With GAM, we obtain for KYS2 (space group R-3m) (+2% biaxial (11-20) strain at constant perpendicular cell length) an average electronic part of the relative permittivity of 4.418 and a long-wavelength index of refraction (isotropic average) of 2.102. Calculations on 1T-vanadium(IV) telluride (space group P-3m1) with r2SCAN+D3(BJ) (remark: without LO-TO splitting) yield a maximum zone-center phonon frequency (no LO-TO splitting) of 264 1/cm. Calculations on CdZn2S2Se (space group P3m1) with r2SCAN+D3(BJ) (remark: doubtful: it includes the strain energy of another functional's geometry) yield a heat of formation of -0.88 eV/atom. With vdW-DF3-opt2, we obtain for CaPbTe2 (space group P4/mmm) an average volume per atom of 32.9 Å^3/atom. Calculations on MnCu4In (space group F-43m) (ε_[110] = +3%, uniaxial) with WC yield a total magnetic moment per atom of 0.68 Bohr magnetons per atom. Calculations on ordered In0.4Al0.6As0.4Sb0.6 (space group Imm2) with PBEsol yield a compression modulus of 55 GPa. With HSE06, we obtain for Mg3MoP4 (space group Pmn21) (ε_[100] = +0.5%, uniaxial) a lattice parameter a of 8.176 angstrom, a cell length b of 7.058 angstrom, a unit cell dimension c of 6.546 angstrom, a density of 2.574 g cm⁻³, an average nearest-neighbor distance of 2.372 angstrom and a distance from magnesium to the closest atom in its first coordination shell of 2.536 angstrom. With PBEsol, we obtain for LuBiO4 (space group C2/c) (with the lattice vectors of ScBiO4) (remark: without LO-TO splitting) a maximum zone-center phonon frequency (no LO-TO splitting) of 670 1/cm.